[DFT-r2SCAN] tetragonal BaMgPt2Zn (space group I-4m2): lowest plasmon energy = 6.16 eV
[r2SCAN with HSE06 band edges] tetragonal SrCuSF (space group P4/nmm), O replacing F, at the defect's most favorable μ limit: formation energy for EF in the middle of the band gap = 0.10 eV
[r2SCAN+rVV10] rhombohedral TlAg2IrCl6 (space group R-3), 193Ir Mössbauer spectroscopy: ΔEQ(Ir) = 0.00 mm/s, principal EFG component Vzz at the Ir site = 0.021 ×10²¹ V/m², iridium electric field gradient (EFG) asymmetry parameter = 0.00
[DFT-r2SCAN] orthorhombic LaSc (space group Cmcm): Sc NQCC (absolute value) = 3.94 MHz, highest zero-field quadrupole resonance frequency of the Sc nuclei = 0.788 MHz
[r2SCAN with HSE06 band edges] LiVO2(TeO3) (space group P212121), Mo on V's site (remark: further charges may be stable): PL peak position for radiative hole capture by the 0 charge state = 1.63 eV
[r2SCAN+SOC] tetragonal MgFePd2 (space group P4/mmm): Fe orbital magnetic moment (spin quantization axis along c) = 0.051 μB, Pd orbital magnetic moment (spin quantization axis along c) = 0.024 μB, orbital magnetic moment of iron with spins along the a axis = 0.047 μB, orbital magnetic moment of palladium with spins along the a axis = 0.023 μB
[DFT-r2SCAN] trigonal Co2IrSb6 (space group P-31m): principal EFG component Vzz at the Ir site = -2.04 ×10²¹ V/m², iridium electric field gradient (EFG) asymmetry parameter = 0.00
[DFT-HSE06] BaRuO4F (space group P-1): largest magnitude of the magnetisation integrated over one Ru-centred atomic sphere = 0.38 μB, largest magnitude of the magnetisation integrated over one O-centred atomic sphere = 0.12 μB
[DFT-HSE06] CdSn0.1Ge0.9As2 (space group I-42d), substitutionally disordered alloy: computed bandgap = 0.48 eV
[r2SCAN+rVV10] Ba2AuZnN (space group P21/m): principal EFG component Vzz at the Au site = -36.0 ×10²¹ V/m², gold electric field gradient (EFG) asymmetry parameter = 0.72, Au NQCC (absolute value) = 476 MHz, highest zero-field quadrupole resonance frequency of the Au nuclei = 258 MHz
[r2SCAN+SOC] TaCo3Ga2 (space group P-3m1): magnetocrystalline anisotropy constant = -0.22 MJ/m³, magnetocrystalline energy = -0.034 meV per magnetic atom
[r2SCAN+rVV10] C2/m NiPS3(001) on P3121 GeO2(10-10): work of separation = 0.25 J m⁻², shortest distance across the interface = 3.21 Å, interface dipole Δ = 0.00 eV
[r2SCAN+rVV10] tetragonal MnRuSe2 (space group P-4m2): square root of the c-axis mean-square displacement (MSD) of Mn at 298 K = 0.126 Å, 298 K rms displacement ⟨u_⊥c²⟩^(1/2) of manganese atoms = 0.080 Å, square root of the c-axis mean-square displacement (MSD) of Ru at 298 K = 0.120 Å, 298 K rms displacement ⟨u_⊥c²⟩^(1/2) of ruthenium atoms = 0.080 Å, square root of the c-axis mean-square displacement (MSD) of Se at 298 K = 0.109 Å, 298 K rms displacement ⟨u_⊥c²⟩^(1/2) of selenium atoms = 0.101 Å
[DFT-r2SCAN] monoclinic In2Ga2Sn (space group C2/m): convex hull distance ΔE_hull = 74 meV/atom
[DFT-r2SCAN] cubic YScFe4 (space group F-43m) (remark: metallic, and in good metals electrons carry most of the heat): bulk/shear modulus ratio = 5.61, transverse sound velocity = 1.70 km/s, average elastic wave velocity vm = 1.93 km/s, ΘD = 229 K, κ_min = 0.70 W m⁻¹ K⁻¹
[DFT-r2SCAN] CaPdAuSi2 (space group I-4m2): principal EFG component Vzz at the Si site = -0.56 ×10²¹ V/m², silicon electric field gradient (EFG) asymmetry parameter = 0.25
[DFT-HSE06] InGa3As4 (space group P-43m), In vacancy: (3+/1+) defect level above the top of the valence band = 0.36 eV, (3+/1+) defect level below the bottom of the conduction band = 0.64 eV, (2-/3-) defect level above the top of the valence band = 0.64 eV, (2-/3-) defect level below the bottom of the conduction band = 0.35 eV
[r2SCAN with HSE06 band edges] Ba2BiTaO6 (space group C2/m), La on Ba's site, in the growth that favours it most (remark: The perfect crystal gains by a distortion that a defect or a carrier set off in another calculation, so it is probably unstable at 0 K, and these numbers are for the undistorted form): formation energy for EF in the middle of the band gap = 1.16 eV
[r2SCAN+SOC] tetragonal BaMnRhAs2 (space group I-4m2): orbital magnetic moment of manganese with spins along [−0.30 0 1] = 0.009 μB, orbital magnetic moment of arsenic with spins along [−0.30 0 1] = 0.002 μB, orbital magnetic moment of manganese with spins along the b axis = 0.020 μB, orbital magnetic moment of arsenic with spins along the b axis = 0.006 μB
[r2SCAN+SOC] VPtGe (space group P21/m): orbital magnetic moment of vanadium with spins along the b axis = 0.015 μB, orbital magnetic moment of vanadium with spins along [1 0 0.08] = 0.023 μB
[r2SCAN with HSE06 band edges] monoclinic TiSn9O20 (space group C2/m), Nb replacing Ti, at the defect's most favorable μ limit (remark: further charges may be stable; Its formation energy is below zero at every Fermi level, so either the crystal takes up this defect in bulk, or a competing phase that would limit it isn't listed): formation energy for EF in the middle of the band gap = -1.29 eV
[r2SCAN with hybrid band edges] interface between YO0.91N0.39 and gallium nitride (remark: a learned potential made the glass; this method missed its lab check): hole tunneling barrier = -0.434 eV
[DFT-HSE06] amorphous ZrO2, interstitial Fe, mean over sites (remark: this method failed its lab check; a learned potential made the glass): (4+/3+) defect level above the top of the valence band = 0.68 eV
[DFT-r2SCAN] tetragonal MnAu (space group P4/mmm): principal EFG component Vzz at the Au site = -5.70 ×10²¹ V/m², gold electric field gradient (EFG) asymmetry parameter = 0.00
[r2SCAN with HSE06 band edges] TmAcWO6 (space group P312), W on Tm's site, in the growth that favours it most (remark: further charges may be stable): E_f(q = +3, EF = E_VBM) = -8.82 eV, E_f(q = +2, EF = E_VBM) = -5.70 eV, E_f(q = +1, EF = E_VBM) = -2.32 eV, E_f(q = 0, EF = E_VBM) = 1.50 eV, E_f(q = -1, EF = E_VBM) = 5.72 eV, E_f(q = -2, EF = E_VBM) = 10.24 eV
[r2SCAN+rVV10] Ag2CdSiTe2Se2 (space group Fmm2): Ag RMS displacement per axis at 298 K = 0.209 Å, Cd RMS displacement per axis at 298 K = 0.167 Å, Si RMS displacement per axis at 298 K = 0.114 Å, Te RMS displacement per axis at 298 K = 0.150 Å, Se RMS displacement per axis at 298 K = 0.142 Å
[B3LYP] hexagonal close-packed Lu: m_spin(Lu) = 0.33 μB
[DFT-HSE06] Y2WO6 (space group P212121), holes (remark: The holes are so heavy that they may hop rather than move in bands, which the calculation assumes): S (600 K, doping 1e+18 cm⁻³) = 772 μV/K, S (600 K, doping 1e+19 cm⁻³) = 574 μV/K, S (600 K, doping 1e+20 cm⁻³) = 376 μV/K, S (600 K, doping 1e+21 cm⁻³) = 186 μV/K
[r2SCAN+SOC] SrLaAuS3 (space group Cmcm): intrinsic carrier concentration at 900 K = 7.1e+14 cm⁻³
[r2SCAN+SOC] tetragonal LaCuOTe (space group P4/nmm): c-axis Seebeck coefficient αc (undoped, T = 600 K) = -347 μV/K
[DFT-r2SCAN] tetragonal La2Rh3AuAs4 (space group P-4m2): principal EFG component Vzz at the Au site = -2.91 ×10²¹ V/m², gold electric field gradient (EFG) asymmetry parameter = 0.00
[DFT-r2SCAN] orthorhombic MoCoB (space group Pnma), neutral Mo monovacancy, Mo-rich limit (remark: ends as Co on Mo's site beside a vacancy of Co): formation energy = 3.60 eV